CaMg₅GaSn (C2/c)
functional: HSE06 hybrid DFT
formation energy: -0.2 eV per atom

Na2TlNbO4 (I-42m)
functional: r2SCAN meta-GGA
hole mass (harmonic mean over directions): 2.115 m_e

C₆H₁₄P₄O₄Te₂ (P1̄)
functional: rVV10
mean electron effective mass: 0.90 electron masses

MgCd₃Te₄ (Pm3̄m)
functional: WC
theoretical band gap: 0.0 eV

GdAuOS (Cmme)
functional: DFT (PBEsol)
largest spin moment on one atom: 6.774 μB

alpha-bismuth, shear strain of +2.25% between the [11̄00] and [112̄0] directions
functional: r2SCAN meta-GGA
energy relative to the unstrained cell: 1.097 meV/atom
shear stress: 0.469 GPa

MnPt₇ (R3̄m)
functional: DFT (PBEsol)
remark: doubtful
density of states within about 0.4 eV of the Fermi level: 1.050 states/eV per atom

K₄NaLiB₂P₄ (Cm)
functional: SCAN
remark: doubtful
mean electron effective mass: 0.97 electron masses

LaPtGe₂Si (I4mm)
functional: HISS
volume: 19 Å³ per atom

YbGaO₃ (Pnma)
functional: MACE-MPA-0 (machine-learned potential)
remark: without LO-TO splitting
highest zone-center phonon frequency: 624 cm⁻¹

Ba₂Pt₄Sn₃Bi (P4̄m2)
functional: MS1
density of states within about 0.2 eV of the Fermi level: 0.475 states/eV per atom

Li₇TaO₆ (R3), (101̄0) plane strained biaxially by -0.5%
functional: HSE06 hybrid DFT
lattice constant c: 14.50 Å
density: 4.248 g/cm³
mean distance to the nearest neighbour: 1.912 Å
shortest distance from O to its first shell of neighbours: 1.848 Å
longest distance from O to its first shell of neighbours: 2.080 Å
strain normal to the (10-10) plane: 0.400 %